| crystal | case | method | remark | result |
|---|---|---|---|---|
| interstitial Cl atom beneath the PtSi(011) surface with Si termination | axis order b < a < c, 1.3 nm⁻² of Cl, most stable site (depth 2.37–4.73 Å) | rev-vdW-DF2 | metastable, as a structure with a displaced host atom lies lower | Cl height above the topmost atoms of the clean surface -4.83 angstrom; shortest Cl–Si distance 2.12 angstrom; shortest Cl–Pt distance 2.40 angstrom; partial charge on Cl from Bader analysis -0.62 e |
| Cl_ad on the (100) face of Mo | 1.3 Cl atoms per nm², energetically preferred site | rev-vdW-DF2 | - | Cl height above the topmost atoms of the clean surface 2.14 angstrom; shortest Cl–Mo distance 2.49 angstrom; partial charge on Cl from Bader analysis -0.61 e |